* α-cristobalite SiO2(101) slab bearing 4.9 single silanols (≡Si-OH) per square nanometer of surface, band of the Si-O stretch of OH bonded to Si (mixed with the motion of the slab's own bonds; the higher in wavenumber of 2 such; one mode per cell) at the reacting site before the step O-MoCl4* + H2O → O-MoCl3(OH)* + HCl (earlier: MoCl5 binds at O-H and loses Cl as HCl), in-plane cell area of 1.6 nm²: r2SCAN+rVV10 average interatomic distance in the bonds that stretch 1.622 Å, Cartesian interatomic force constant along the bond 27.1 eV/Å², weight of the assigned motion in the band 56 %